Calculated properties

Task: estimate the r2SCAN+rVV10 result for one triplet O2 molecule in glassy Al$_2$O$_3$ (at one cell's bottleneck, centred 1.2 Å from the nearest atom of the undisturbed glass, closest contact O to Al 2.02 Å, at the transition state) (remark: a learned potential made the glass; bonds of the glass change; the search can miss sites where the gas takes an electron or reacts; for the intact gas, which may also react with the glass; what the saddle joins is unconfirmed; the barrier is only a lower bound for its path; the gas is partly an ion, which semilocal DFT favours; some of the gas's spin passes to the glass; a lower path may be missing).
Answer: harmonic wavenumber of the guest with the glass held still (highest mode) 1150 cm-1, harmonic wavenumber of the guest with the glass held still (2nd highest mode) 460 cm-1, harmonic wavenumber of the guest with the glass held still (3rd highest mode) 380 cm-1, harmonic wavenumber of the guest with the glass held still (4th highest mode) 260 cm-1 and harmonic wavenumber of the guest with the glass held still (5th highest mode) 210 cm-1

Task: estimate the r2SCAN+rVV10 result for the removal of one surface atom as ZrBr(g) on Br-adsorbed ZrN(100) (θ = 1.2 Br/nm², initially adsorbate-free surface) (0.84 nm² cell) (remark: not checked against measurements; an upper bound).
Answer: removal energy (at the easiest site found, with any ligands taken from the surface) 8.78 eV

Q: What does r2SCAN give for N on O's site near the interface of amorphous SiO2 on amorphous InGaZnO4 (3.0 Å into the amorphous InGaZnO4 from interface 1, at a site bonded to 1 Ga + 1 In + 2 Zn) (remark: one site in one model; the glass itself may hold the carrier; includes a wider rearrangement of the stack; not converged with the cell's size; an unsure charge correction; the same calculation in HSE06 missed its lab check)?
A: The transition level above valence band of amorphous InGaZnO4 (+5/-1) is 1.39 eV.

Q: What does HSE06 (partly with r2SCAN force constants) + T-matrix and Boltzmann transport give for interstitial As in zinc-blende GaP (F-43m) (charge -1, no free-carrier scattering) (remark: the same calculation in r2SCAN missed its lab check on dopants that give free carriers; the defect's scattering is probably a little low; from a small supercell, whose images affect the defect strongly)?
A: The threshold defect concentration (lowering the lattice thermal conductivity at 300 K by 10%) is 4.5e+17 cm⁻³ and the threshold defect concentration (lowering the lattice thermal conductivity at 300 K by 50%) is 9.6e+18 cm⁻³.

Task: estimate the harmonic transition-state theory on optB88-vdW//rev-vdW-DF2 result for the reaction RuF5* → RuF4* + F* on Al/Ru-terminated RuAl(110) (remark: the same calculation in rev-vdW-DF2 missed its lab check on barriers; it probably has a faster way to split; further bonds break past the saddle).
Answer: log10 of the forward rate constant in s⁻¹ (200 °C) 12.7, log10 of the forward rate constant in s⁻¹ (300 °C) 12.9, log10 of the forward rate constant in s⁻¹ (400 °C) 13.0, log10 of the backward rate constant in s⁻¹ (300 °C, per site at unit coverages) 3.3 and log10 of the reaction probability per collision from the gas (300 °C) 0.0

Q: What does r2SCAN on HSE06 geometries give for vanadium on the Si site paired with Cl on the C site in 4H-SiC (4H polytype, charge 0, spin 1, on the quasi-cubic site of C and the quasi-cubic site of Si, about Cs symmetry, nucleus: C with 3 Si at 1.84 Å and 1 V at 1.98 Å, 1.98 Å from the atom with the most spin, mean of 3 alike)?
A: The net spin on the atom (in its Voronoi cell) is 0.003 electrons.

Q: What does r2SCAN+rVV10 give for the reaction HCl(g) → HCl(surface, split or whole) on restructured bare (001) surface of monoclinic ZrO$_2$ following uptake of 8.4 HCl per nm² (1.07 nm² cell) (remark: not checked against measurements; a rebuilt layer, which a real surface needn't reach)?
A: The mean reaction energy (from zero up to this coverage) is -1.48 eV and the mean reaction energy (from 5.6 per nm² up to this coverage) is -0.92 eV.

Task: estimate the r2SCAN result for an O atom (bonded to 3 In and 1 Zn; 3.40 Å from the defect) at an O vacancy with one H 2.1 Å away (charge -1; as H on metal; the missing O was bonded to 3 In and 1 Zn; the metals nearest to the vacant site are Zn at 1.7 Å, In at 1.7 Å, In at 2.1 Å, In at 2.6 Å and Zn at 3.6 Å) in a-InGaZnO (In:Ga:Zn = 2:1:2) (remark: not checked against measurements; a learned potential made the glass; it may ionize in a larger cell; metals trap two of the electrons, and in HSE06 such forms are almost never as stable as charge +1; without the cell's charged background, about 0.2 eV higher per unit of positive charge; with the core hole its sign may differ).
Answer: initial-state O 1s binding-energy shift (relative to its element's mean in the defect-free film) 0.08 eV and initial-state O 1s binding-energy shift (relative to the same atom without the defect) -0.44 eV

Q: What does DD-RSH-CAM give for Nb on the Cd site (Nb$_{\mathrm{Cd}}$) in ordered Mg$_{0.75}$Cd$_{0.25}$Te (P$\bar{4}$3m, #215) (an ordered alloy) (remark: a charge may not be stable)?
A: The highest stable charge is 2 e and the lowest stable charge is -1 e.

Q: What does HSE06 give for N substituting for O close to the interface between amorphous Al$_2$O$_3$ and bixbyite In$_2$O$_3$(001) (2.5 Å into the bixbyite In2O3 from interface 1) (remark: one site in one model; shallow levels aren't counted; includes a wider rearrangement of the stack; a more oxidized form may be more stable)?
A: The stable charge with the Fermi level at the VBM of bixbyite In2O3 is 5 e.

Q: What does TASK give for an interface-adjacent O interstitial in the Al$_2$SiO$_5$/GaN(0001) heterostructure (1.3 Å into the amorphous Al2SiO5 from interface 2, the N face, (000-1), of GaN against Al2SiO5, bonded to 2 Al + 1 Si at charge +2, bonded to 3 Al at charge -2) (remark: one site in one model; includes a wider rearrangement of the stack; the defect moves or rebonds away from this site; its depth differs with its charge; the same calculation in HSE06 missed its lab check)?
A: The transition level above valence band of GaN (0/-2) is 1.15 eV.

Task: estimate the LAK with a full core hole on r2SCAN geometries result for an O atom (neighbours Ga at 1.93 Å (which has 4 O), Zn at 2.09 Å (5 O), In at 2.15 Å (5 O), In at 2.18 Å (6 O)) in a-InGaZnO (In:Ga:Zn = 5:1:3) (defect-free, quenched sample 2, 1 eV broadening, energy scale calibrated to ZnO's measured peak) (remark: not checked against measurements; a learned potential made the glass).
Answer: peak cross-section of the O K-edge absorption (1st of 3 peaks) 1.03 Mb, peak cross-section of the O K-edge absorption (2nd of 3 peaks) 0.89 Mb and peak cross-section of the O K-edge absorption (3rd of 3 peaks) 0.85 Mb